decomposition of SiH3CH3* to SiH2CH3* and H* on the Sc/Si-terminated (010) surface of ScSi indexed with c < a < b by harmonic transition-state theory on rev-vdW-DF2 (remark: this method missed its lab check on barriers) → base-10 logarithm of the forward reaction rate constant in s⁻¹ at 200 °C 11.5, base-10 logarithm of the forward reaction rate constant in s⁻¹ at 300 °C 11.8, base-10 logarithm of the forward reaction rate constant in s⁻¹ at 400 °C 11.9, reactive sticking coefficient at 300 °C (log10) 0.0
the reaction CHNH2* → NH2* + CH* on Al/Co-terminated CoAl(110) by harmonic transition-state theory on optB88-vdW//rev-vdW-DF2 (remark: the same calculation in rev-vdW-DF2 missed its lab check on barriers) → base-10 logarithm of the forward reaction rate constant in s⁻¹ at 200 °C 9.6, base-10 logarithm of the forward reaction rate constant in s⁻¹ at 300 °C 10.3, base-10 logarithm of the forward reaction rate constant in s⁻¹ at 400 °C 10.8, log10 of the reverse rate constant in s⁻¹ at 300 °C, per site at unit coverages 3.3
reaction Ti(Cp)* → Ti(cyclo[CCHCHCHCH])* + H* on Si/Ti-terminated C54-TiSi2(131) (axes a < b < c) by harmonic transition-state theory on RPBE//rev-vdW-DF2 → base-10 logarithm of the forward reaction rate constant in s⁻¹ at 200 °C 3.1, base-10 logarithm of the forward reaction rate constant in s⁻¹ at 300 °C 4.8, base-10 logarithm of the forward reaction rate constant in s⁻¹ at 400 °C 6.0, log10 of the reverse rate constant in s⁻¹ at 300 °C, per site at unit coverages 10.0
CH3OH(a) → CH3(a) + OH(a) at the Si-terminated NbSi2(10-12) surface by harmonic transition-state theory on RPBE//rev-vdW-DF2 (remark: a structure isn't fully relaxed; a lower path, on which other bonds change too, may exist) → base-10 logarithm of the forward reaction rate constant in s⁻¹ at 200 °C 4.8, base-10 logarithm of the forward reaction rate constant in s⁻¹ at 300 °C 6.4, base-10 logarithm of the forward reaction rate constant in s⁻¹ at 400 °C 7.5, log10 of the reverse rate constant in s⁻¹ at 300 °C, per site at unit coverages -8.3, reactive sticking coefficient at 300 °C (log10) -9.7